First-principles data

At the r2SCAN+rVV10 with HSE06 band edges level, In incorporated on the Al sublattice in tetragonal ordered AlSb$_{0.5}$As$_{0.5}$ (P-4m2, No. 115) (ordered alloy, at the chemical-potential limit that minimizes the defect formation energy, μ_In = -0.41 eV and μ_Al = -0.48 eV referenced to the elements) (remark: not checked against measurements) shows a formation energy (charge 0, Fermi level at VBM) of 0.26 eV and a ΔH$_{f}$ (E$_{F}$ = E$_{VBM}$ + E$_{g}$/2) of 0.26 eV.